DFT results

Q: What does r2SCAN meta-GGA give for an O atom (bonded to 1 Ga and 3 Zn; 3.71 Å from the defect) at interstitial H (charge +1; as a hydroxyl; nearest metals Zn at 2.3 Å, Ga at 2.5 Å, Zn at 2.6 Å, Ga at 2.7 Å and Zn at 3.4 Å) in amorphous InGaZnO4 (remark: such values missed their lab check; a learned potential made the glass)?
A: The NQCC C_Q for ¹⁷O is -2.45 MHz and the quadrupolar asymmetry parameter ηQ is 0.62.